Within r²SCAN+rVV10, P42/nmc tetragonal HfO2, Tb on 6.25% of cation sites, compensating O vacancies on 1.56% of O sites (fully relaxed Hf30Tb2O63 supercell, one special quasi-random structure) is found to have a mean Bader charge on Tb atoms of 2.22 e, a mean Bader charge on Hf atoms of 2.74 e and a mean Bader charge on O atoms of -1.37 e.